Simulation summary

crystal, system, theory, remark, quadrupole coupling C_Q of ⁷¹Ga [MHz]
underdense amorphous InGaZnO4 of density 4.75 g/cm³, "Ga atom (bonded to 4 O; 3.21 Å from the defect) at an O vacancy holding one H (charge +1; as H on metal; the missing O was bonded to 2 In and 1 Ga; nearest metals Ga at 1.7 Å, In at 2.0 Å, In at 2.4 Å, Ga at 3.3 Å and Zn at 3.8 Å)", HSE06 on r2SCAN geometries, such values missed their lab check; a learned potential made the glass, 12.5